With PBEsol+DMFT, we obtain for trirutile O6Ta2V (+2% biaxial strain parallel to (100), zero out-of-plane strain) (remark: not the ground state) a maximum long-time d-shell magnetic moment in the paramagnetic phase of 2.922 μB and a max. d-shell μ_inst of 3.011 μB.